- Ba2SrMgSe4 [P2/m, #10]: GLLB-SC calculated band gap 3.75 eV
- wurtzite magnesium selenide [P63mc, #186]: B1WC calculated band gap 3.60 eV; vs observed: MgSe (zincblende, F-43m): band gap = 4.0 eV